Computed values

1. monoclinic hafnia, Si at an interstitial site ($\mathrm{Si_{i}}$), at the energy minimum of the migration path: hybrid DFT (HSE06) (remark: not checked against measurements) lowest principal elastic dipole moment at charge +4 and E$_F$ = E$_v$ (positive sign: defect expands the lattice) 1.6 eV, intermediate principal double-force moment of the defect (elastic dipole, positive = expansive), charge +4, Fermi level at the top of the valence band 13.7 eV, maximum principal elastic dipole, charge +4, E$_F$ − E$_{VBM}$ = 0 (positive for expansion) 23.9 eV